Calculated properties

Within PBEsol, the band of the Si-O stretch of OH bonded to Si (mixed with the bend of OH bonded to Si; motion of the slab's own bonds; 5 modes per cell) at the reacting site before the step O-H* + BCl3 → O-BCl2* + HCl on hydroxylated (101) face of α-cristobalite SiO<sub>2</sub> with 4.9 OH nm⁻² present as single silanols (in-plane cell area of 1.6 nm²) (remark: not checked against measurements) is found to have an infrared intensity (per cell, field normal to the surface) of 300 km/mol.